| formula | symmetry | system | theory | result |
|---|---|---|---|---|
| trirutile V2WO6 | - | - | r²SCAN+U | shear modulus 100 GPa; Young's modulus 261 GPa |
| Zr8C3O2 | C2/m | - | r2SCAN | phonon-limited resistivity at 300 K along the best direction in r2SCAN 62.90 μΩ cm |
| cubic perovskite RbPaO3 | - | temperature: 300, mass of: Rb, mass: 23.0 | Boltzmann equation in r²SCAN, with Rb's mass set to 23 | share of the lattice thermal conductivity that is tunnelling between modes at 300 K by the Boltzmann equation in r2SCAN, with one element's mass changed 3.14 %; share of the heat-carrying phonons' scattering that is by four-phonon collisions at 300 K by the Boltzmann equation in r2SCAN, with one element's mass changed 13.0 %; free path beyond which half of the heat is carried at 300 K by the Boltzmann equation in r2SCAN, with one element's mass changed 26.3 nm; lattice thermal conductivity along a at 300 K by the Boltzmann equation in r2SCAN, with one element's mass changed 9.79 W/(m K); lattice thermal conductivity along b at 300 K by the Boltzmann equation in r2SCAN, with one element's mass changed 9.79 W/(m K); lattice thermal conductivity along c at 300 K by the Boltzmann equation in r2SCAN, with one element's mass changed 9.79 W/(m K) |
| (010) YBiO4 surface | P2/c | - | r2SCAN | surface energy 1.03 J/m2 |
| Zn2Ni3O8 | C2/m | - | AMSET without the carriers' screening of phonons (r²SCAN's bands fitted to HSE06's, with spin-orbit coupling) | share of polar phonons in the pure crystal's scattering of electrons at 900 K 93 %; ratio of the best axis's peak power factor with electrons at 900 K by AMSET to the worst axis's at that doping 2.1; peak power factor with electrons at 900 K by AMSET along the best axis 19.8 μW/(cm K²); conductivity with 10¹⁹ electrons per cm³ at 900 K by AMSET 5 S/cm; mobility with 10¹⁹ electrons per cm³ at 900 K by AMSET 3 cm²/(V s) |
| Y4BiMgSe4 | I4/m | - | r²SCAN+rVV10 | ratio of the second-greatest to the greatest of the three principal plasma energies 0.66; share of sunlight that a flat surface absorbs 56 %; transmittance of daylight through a film 200 nm thick 3 %; plasmonic quality −ε1/ε2 at 555 nm 0.00; reflectance at 555 nm 16 %; contrast of the reflectance between polarisations at 555 nm 12 points |
| CaY3Sc4Te8 | R-3m | - | r2SCAN | bulk modulus 62 GPa |
| BiO2 | P6/mmm | - | r2SCAN | density 4.04 g/cm³; energy above competing phases 393 meV/atom; cohesive energy 3.33 eV/atom; states at Fermi level 0.07 per eV per atom |
| (0001) LiGa2 surface | P63/mmc | - | r2SCAN | work function 3.24 eV |
| LaBi2 | Pnnm | - | r²SCAN+rVV10 | shear modulus 24 GPa; Young's modulus 64 GPa |
| NaWO2N | C2/c | - | r²SCAN+rVV10 | bulk modulus 37 GPa |
| NiMnIn2O6 | P21/c | (100) surface | r²SCAN+U | surface energy 1.58 J/m2 |